DFT results

formula, theory, W-Br distance (reacting bond in the first reactant) [Å], W-Br Mayer bond order (reacting bond in the first reactant), Hirshfeld charge on the W in the first reactant [e], H-N distance (reacting bond in the second reactant) [Å], H-N Mayer bond order (reacting bond in the second reactant)
the gas-phase protolysis W(NH2)Br4 + NH3 → W(NH2)2Br3 + HBr, ωB97X-D3(BJ), 2.40, 1.15, 0.46, 1.01, 1.00